- ThTaMoO6 (P21/c): r²SCAN+rVV10 theoretical band gap Eg 1.61 eV
- K4Na2(O2)3 (#61): HSE06+D3 theoretical minimum direct band gap 4.51 eV, calculated density 2.57 g/cm3
- KNa2CuAgAuAs2 (#2), neutral Ag vacancy defect (VAg), Ag-rich chemical potentials: r²SCAN energy of formation 0.77 eV
- Sc2Fe2RuAl (#63), (130) slab: r²SCAN surface energy γ 2.02 J/m^2